[HSE] Be₅S₄Te (#119): average electron effective mass = 0.39 m_0
[GGA-PBEsol] potassium lithium tin telluride K₂Li₂SnTe₄ (#42): average electron effective mass = 0.41 m_0
[r²SCAN] barium strontium yttrium oxide BaSr₂Y₄O₉ (#146): average electron effective mass = 0.47 m_0
[r²SCAN] Na₃Ba₃AsSb₂ (#189): average electron effective mass = 0.27 m_0
[r2SCAN+rVV10] cesium lithium magnesium telluride CsLiMgTe₂ (#12): average electron effective mass = 0.29 m_0
[mBEEF] barium strontium magnesium nitride BaSr₂Mg₆N₆ (#162): average electron effective mass = 0.54 m_0
[r²SCAN] radium lanthanum bismuth oxide Ra₂LaBiO₆ (#148): average electron effective mass = 0.48 m_0
[GGA-PBEsol] cesium thallium hafnium fluoride CsTlHfF₆ (#149): average electron effective mass = 1.30 m_0